* RuCp2 adsorbed on fluorinated β-Ga2O3(010), with 2.9 terminal F and 8.7 bridging F per nm², molecular adsorption, coverage 0.73 nm⁻²: r²SCAN+rVV10 (remark: the surface is metastable, as it has a lower form; a bond of the surface opens) shortest bond from adsorbate Ru to surface Ga 2.63 Å, largest change in Ru-C bond length on adsorption 0.059 Å, largest change in C-C bond length on adsorption -0.012 Å